Calculated properties

According to r2SCAN+rVV10, the reaction Ti-O + H2O → Ti-OH + H-O of one molecule with one Ti-O bond in amorphous SrTiO3 (at one 1.78 Å bond picked as typical, with the attacked Ti bonded to 4 O, and the leaving O to 1 Ti and 3 Sr at angles of 99°, 108° and 133° to the bond, before the molecule comes) (remark: a learned potential made the glass) has a Bader charge on the attacked Ti atom of 2.15 e and a leaving O Bader charge of -1.27 e.

According to r2SCAN, substitutional germanium on the indium site (Ge_In) in indium gallium zinc oxide (ZnInGaO4) in R3m, No. 160 has a minimum Ge–O interatomic distance in charge state +1 of 1.95 Å and an off-center displacement of Ge (charge state +1) of 0.01 Å.

At the HSE06 level, polar orthorhombic (Pca21) Hf0.5Zr0.5O2 with Gd on 12.5% of the cation sites, Ce on 6.25% of the cation sites and compensating vacancies on 3.12% of the O sites (stress-free, one quasi-random Hf13Zr13Gd4Ce2O62 cell, single domain, axis 1 the long one and 3 along the polarization as counted from fluorite) (remark: not checked against measurements; the polar phase is strongly distorted; a more distorted form of the stress-free polar phase is lower; functionals disagree widely) shows a 33 component of the piezoelectric stress tensor e of -0.41 C m⁻².

At the r2SCAN + a Boltzmann size-effect model level, dihafnium silicide (Hf2Si) in I4/mcm, No. 140 (no grain boundaries, completely diffuse surface scattering, orientation average) (remark: not checked against measurements; its bulk resistivity comes from a calculation that missed its lab check) shows a ρ_film (5 nm, 295 K) of 53.7 uOhm cm, a ρ_film (10 nm, 295 K) of 40.8 uOhm cm, a ρ_film (20 nm, 295 K) of 33.8 uOhm cm and a ρ_film (50 nm, 295 K) of 29.6 uOhm cm.

At the transition-state theory on r2SCAN+rVV10 level, the reaction EtI → I* + C2H5* (EtI = iodoethane) on OH-terminated amorphous Al2O3 (7.2 OH nm⁻²) (1.11 nm² slab cell, gas phase at 10 Pa) (remark: this method missed its lab check on sticking probabilities; one patch of a glass that a learned potential made; other bonds change too; the product can fall back, so it assumes a further step that takes 1 s; the slab has a lower form; with estimated vibrations) shows a log10 of net reaction events per site per second at 150 °C, disregarding competing reactions of -9.5, a log10 of net reaction events per site per second at 250 °C, disregarding competing reactions of -10.2, a log10 of net reaction events per site per second at 350 °C, disregarding competing reactions of -10.8 and a log10 of net reaction events per site per second at 450 °C, disregarding competing reactions of -11.2.

At the DD-RSH-CAM level, Cl on N's site in h-BN in P63/mmc (remark: a charge may not be stable) shows a free-to-bound emission linewidth at 300 K (electron capture in charge state +1) of 0.81 eV.

At the r2SCAN+rVV10 level, a substrate-free Hf0.5Zr0.5O2 film with a thickness of 4 cation layers, cut parallel to the (111) plane of the polar Pca21 crystal (polar axis along c, alternating Hf and Zr planes, 1 OH⁻ adsorbed on the positive surface and 1 H⁺ on the negative surface per 45 Å² cell) (remark: the same calculation in HSE06 missed its lab check; sensitive to the arrangement of H; the k-mesh can miss a band edge) shows a bulk-referenced IP on the positive side of the polarization of 6.97 eV and an IE from the bulk valence band edge (P⁻ face) of 6.50 eV.

At the r2SCAN + T-matrix and Boltzmann transport level, substitutional magnesium on the silicon site (Mg_Si) in beta-silicon nitride (defect conc. 1E20/cm³, zero charge, 2 unpaired e⁻) (remark: this method missed its lab check; leaves out scattering by the defect's spin or reorientation; this method makes the pure crystal's conductivity far too high; the force constants are rough; sensitive to a small gap between the defect's levels) shows an average phonon-defect scattering rate at 2 THz due to the mass difference only of 0.0023 ns⁻¹, an average phonon-defect scattering rate at 3 THz due to the mass difference only of 0.016 ns⁻¹, an average phonon-defect scattering rate at 4 THz due to the mass difference only of 0.039 ns⁻¹, an average phonon-defect scattering rate at 6 THz due to the mass difference only of 0.25 ns⁻¹, an average phonon-defect scattering rate at 8 THz due to the mass difference only of 0.95 ns⁻¹ and an average phonon-defect scattering rate at 12 THz due to the mass difference only of 1.4 ns⁻¹.

According to CCSD(T)//ωB97X-D3(BJ), the gas-phase ion-pair formation e⁻ + As(O)H2 → AsH2⁺ + O⁻ + e⁻ (remark: not checked against measurements) has a 0 K thermochemical limit for the reaction of 11.23 eV.

According to RPBE ΔSCF on r2SCAN+rVV10 geometries, a C atom (bonded to H and 2 C, and to Ir of the surface; C-C 1.44 to 1.45 Å, C-surface Ir 2.34 Å) of intact adsorbed CoCp2 on clean (111) surface of iridium (θ = 0.98 nm⁻²) (remark: not checked against measurements; partly dissociated, with a bond stretched by over 18%) has a work-function-corrected C 1s binding energy shift vs. C with 4 bonded H neighbours in CH4 vapour (Φ of the adsorbate-free surface added) of -1.23 eV.

At the rev-vdW-DF2 level, Rh(cyclo[CCHCHCHCH])(CH2CHCHCH2) adsorbed on Rh(211) shows a minimum Rh(ads)-Rh(surf) bond distance of 2.60 Å, a nearest surface Rh distance from adsorbate C of 2.12 Å, a maximum C–C bond distance in the adsorbate of 1.49 Å and a length of the longest Rh-C bond within the adsorbed species of 2.20 Å.

At the optB88-vdW//rev-vdW-DF2 level, SiBr2I(a) → SiBrI(a) + Br(a) on the Si-terminated (110) face of Mo5Si3 (remark: the same calculation in rev-vdW-DF2 missed its lab check; the saddle has no imaginary mode on a rigid slab) shows an activation energy (E_a) relative to the adsorbed reactant state of 0.32 eV.

At the HSE06 + transition-state theory with r2SCAN prefactors level, an O vacancy in amorphous In-Ga-Zn oxide (In:Ga:Zn = 5:1:3) (168-atom sample no. 4) (remark: a learned potential made the glass; not checked against measurements; corrected for the glass's own relaxation) shows a log10 D (cm²/s) at 100 °C, q = +2 of -24.6, a log10 D (cm²/s) at 200 °C, q = +2 of -19.6, a log10 D (cm²/s) at 300 °C, q = +2 of -16.4 and a log10 D (cm²/s) at 400 °C, q = +2 of -14.2.

At the ωB97M-V//ωB97X-D3(BJ) level, gaseous CF3CH=CF2 (name: 1,1,3,3,3-pentafluoropropene) shows a vertical ionization energy of 11.11 eV, an adiabatic ionisation energy of 10.57 eV and an EA (adiabatic) of 0.03 eV.

At the r2SCAN+rVV10 level, the ligand transfer F* + Hacac → acac* + HF, which hands acac to a top La atom (originally bonded to 9 F) on LaF3(0001) (1.33 nm² cell) (remark: not checked against measurements; other bonds change too) shows a reaction energy to the adsorbed products, referenced to the separated reactants, excluding desorption of -0.43 eV.

According to HSE06 on r2SCAN geometries, a Ga atom (bonded to 4 O; 3.56 Å from the defect) at interstitial H (charge -1; as a hydroxyl; nearest metals In at 2.7 Å, In at 2.7 Å, Ga at 2.9 Å, In at 3.0 Å and In at 3.0 Å) in amorphous In-Ga oxide (In:Ga = 1:1) (remark: such values missed their lab check; a learned potential made the glass; metals trap two of the electrons, and in HSE06 such forms are almost never as stable as charge +1) has a ⁷¹Ga C_Q of -16.0 MHz.